[r2SCAN] Rb2Eu(CO3)2 (R-3m): total magnetic moment per atom = 0.6 μB per atom
[r2SCAN+rVV10] Na3CrV2Te6 (C2/m): total magnetic moment per atom = 0.6 μB per atom
[r2SCAN] Li2PaUO6 (R-3): total magnetic moment per atom = 0.1 μB per atom
[r2SCAN+U] Ra2FeThO6 (Fm-3m): total magnetic moment per atom = 0.4 μB per atom